DFT results

PdBiYSe<sub>3</sub> (Cmcm, orthorhombic) by r2SCAN+rVV10 => resistivity times mean free path along worst axis 688 ×10⁻¹⁶ Ω m²
BaNiZn2Ga (P4/mmm) by DFT-r2SCAN => resistivity times mean free path along worst axis 22.3 ×10⁻¹⁶ Ω m², spin polarisation of current 8 %
In<sub>2</sub>Pd<sub>5</sub>Rh (Pbam, orthorhombic) by DFT-r2SCAN => resistivity times mean free path along worst axis 13.9 ×10⁻¹⁶ Ω m²
tetragonal Al3CuPr (I4mm) by DFT-r2SCAN => resistivity times mean free path along worst axis 22.9 ×10⁻¹⁶ Ω m²
PdCo<sub>2</sub>La<sub>4</sub> (I-42d, tetragonal) by DFT-r2SCAN => resistivity times mean free path along worst axis 76.3 ×10⁻¹⁶ Ω m²
Cu<sub>9</sub>Mg<sub>2</sub>La (P6<sub>3</sub>/mmc, hexagonal) by DFT-r2SCAN => resistivity times mean free path along worst axis 22.6 ×10⁻¹⁶ Ω m²
Fe<sub>11</sub>VY (Imm2, orthorhombic) by DFT-r2SCAN => resistivity times mean free path along worst axis 23.5 ×10⁻¹⁶ Ω m², spin polarisation of current 60 %
hexagonal SnAlHf4C2 (P-6m2) by DFT-r2SCAN => resistivity times mean free path along worst axis 27.9 ×10⁻¹⁶ Ω m²
Al<sub>3</sub>Ga<sub>2</sub>NiY<sub>3</sub> (P-62m, hexagonal) by DFT-r2SCAN => resistivity times mean free path along worst axis 35.1 ×10⁻¹⁶ Ω m²
CoCrTi (Imma, orthorhombic) by DFT-r2SCAN => resistivity times mean free path along worst axis 12.6 ×10⁻¹⁶ Ω m²
TcZr<sub>2</sub> (Cmcm, orthorhombic) by DFT-r2SCAN => resistivity times mean free path along worst axis 21.2 ×10⁻¹⁶ Ω m²
Y2Ni4Al3 (Cmce) by DFT-r2SCAN => resistivity times mean free path along worst axis 20.0 ×10⁻¹⁶ Ω m²